DFT results

According to HSE06-D3(BJ)//r2SCAN+rVV10, MoO2Cl2 adsorbed on a full inhibitor layer of butyltrihydroxysilane (bound by Si(nBu)(OH)3 + H* → SiC4H11O2* + H2O; 2.8 per nm²) on amorphous SiO2 surface bearing 4.1 OH groups per nm² (1.45 nm² cell) (remark: not checked against measurements; one patch of a glass that a learned potential made; the slab has a lower form) has a molecular adsorption energy (negative if bound) of -0.99 eV. At the rev-vdW-DF2//r2SCAN+rVV10 level, HfCl4 adsorbed on a full inhibitor layer of HCOOH (bound by HCOOH → CHO2* + ½ H2; 6.7 per nm²), less one molecule per cell, on clean (111) facet of Cu (1.48 nm² cell) (remark: not checked against measurements) shows a molecular adsorption energy (negative if bound) of -1.85 eV. At the r2SCAN+rVV10 level, BCl3 adsorbed on amorphous Al2O3 surface bearing 7.2 OH groups per nm² (1.11 nm² cell) (remark: not checked against measurements; includes a surface proton's move; one patch of a glass that a learned potential made; the slab has a lower form) shows a molecular adsorption energy (negative if bound) of -1.87 eV. At the r2SCAN+rVV10 level, octylphosphonic acid adsorbed on amorphous Si3N4, surface groups: 4.3 NH2/nm² + 4.3 NH/nm² (2.33 nm² cell) (remark: not checked against measurements; one patch of a glass that a learned potential made; the slab has a lower form) shows a molecular adsorption energy (negative if bound) of -1.89 eV. At the r2SCAN+rVV10 level, tricarbonyl(trimethylenemethane)ruthenium adsorbed on a full inhibitor layer of butanal (bound by butanal → C4H7O* + ½ H2; 3.8 per nm²), less one molecule per cell, on bare Ru(0001) (1.57 nm² cell) (remark: not checked against measurements) shows a molecular adsorption energy (negative if bound) of -0.65 eV. At the r2SCAN+rVV10 level, butanethiol adsorbed on clean (110) facet of W (1.13 nm² cell) shows a molecular adsorption energy (negative if bound) of -2.16 eV. According to rev-vdW-DF2//r2SCAN+rVV10, tricarbonyl(trimethylenemethane)ruthenium adsorbed on clean (111) facet of Pt (1.07 nm² cell) (remark: this method missed its lab check on desorption; its electronic state is in doubt; the adsorbed molecule has a nearly broken bond) has a molecular adsorption energy (negative if bound) of -3.30 eV. At the ωB97M-V//r2SCAN+rVV10 level, tricarbonyl(trimethylenemethane)ruthenium adsorbed on a full inhibitor layer of butylphosphonic acid (bound by BuPO3H2 + OH* → PC4H10O3* + H2O; 3.3 per nm²), less one molecule per cell, on amorphous HfO2 surface bearing 6.7 OH groups per nm² (1.19 nm² cell) (remark: not checked against measurements; one patch of a glass that a learned potential made) shows a molecular adsorption energy (negative if bound) of -0.77 eV. According to rev-vdW-DF2//r2SCAN+rVV10, 1,3-diisopropylimidazol-2-ylidene adsorbed on clean (100) surface of TiN (1.16 nm² cell) (remark: not checked against measurements; crowded by its periodic images) has a molecular adsorption energy (negative if bound) of -1.56 eV. According to rev-vdW-DF2//r2SCAN+rVV10, Mo(CO)6 adsorbed on a full inhibitor layer of butanal (bound by butanal → C4H7O* + ½ H2; 5.9 per nm²) on clean (110) facet of Mo (1.54 nm² cell) (remark: not checked against measurements) has a molecular adsorption energy (negative if bound) of -0.39 eV. According to optB88-vdW//r2SCAN+rVV10, HfCl4 adsorbed on a full inhibitor layer of (dimethylamino)trimethylsilane (bound by SiMe3(NMe2) + H* → SiC3H9* + C2H7N; 3.9 per nm²), less one molecule per cell, on amorphous Ta2O5 surface bearing 4.7 OH groups per nm² (1.27 nm² cell) (remark: not checked against measurements; one patch of a glass that a learned potential made; the slab has a lower form) has a molecular adsorption energy (negative if bound) of -0.83 eV. According to optB88-vdW//r2SCAN+rVV10, bis(cyclopentadienyl)dimethylhafnium adsorbed on amorphous MoO3 with 4.1 OH per nm² (a model of molybdenum's native oxide) (1.46 nm² cell) (remark: not checked against measurements; one patch of a glass that a learned potential made) has a molecular adsorption energy (negative if bound) of -1.02 eV. At the optB88-vdW//r2SCAN+rVV10 level, tricarbonyl(trimethylenemethane)ruthenium adsorbed on a full inhibitor layer of butanethiol (bound by BuSH + OH* → C4H9S* + H2O; 5.6 per nm²) on Cu2O(100) slab with 5.6 bridge-bonded OH per nm² (native Cu oxide model) (1.43 nm² cell) (remark: not checked against measurements) shows a molecular adsorption energy (negative if bound) of -0.49 eV.